DFT results

crystal  symmetry  case  theory  remark  result
cubic Y2PdAg  Fm-3m  Zn dopant on an Ag site, 1 in 8  r2SCAN  doubtful: the k-mesh, or the interpolation on it, may be too coarse  average distance from the dopant site to its 8 nearest neighbors 3.063 Å
tetragonal NiGe4  P4/nbm  (101) surface plane, 5.7 Å film  SevenNet-0 (machine-learned potential)  -  surface energy per unit area 0.4 J m-2
Hf3Ta4C7  C2/m  -  PBEsol  -  electronic density of states near the Fermi level (within about 0.4 eV) 0.243 states/eV per atom
tetragonal Cd2Hg2ZnS5  I-4m2  -  SevenNet-l3i5+D3(BJ) (machine-learned potential)  -  formation enthalpy -0.5 eV atom⁻¹
tetragonal InGaAl2Sb4  P-42m  Sn dopant on an In site, 1 in 6  HSE06  doubtful  substitutional energy 0.3 eV
TaNi2Te2  Pnma  sheet, 1 layer  MACE-MPA-0 (machine-learned potential)  doubtful: it includes the strain energy of another functional's geometry  formation enthalpy -0.4 eV atom⁻¹
ScGeSe  P4/nmm  (100) surface, 7.3 Å film  r2SCAN+rVV10  -  surface energy per unit area 1.0 J m-2
tetragonal Ta3WMo2  P4/mmm  (101) surface plane, 12.1 Å film  HSE06  -  vacuum work function 3.8 eV